GaAs, doped with 10^19.8 cm⁻³ Be, grown at 800 °C with anion share 0.55; our DFT code (r²SCAN) (remark: in holes, at the solubility limit); log10 doping limit (cm⁻³) 20.66
4H-SiC co-doped with Al (10^18.1 cm⁻³) and Ge (10^19.8 cm⁻³) and grown at 1525 °C with an anion share of 0.5; VASP (PBEsol with hybrid band edges) (remark: in holes, at the solubility limit); log10 doping limit (cm⁻³) 16.77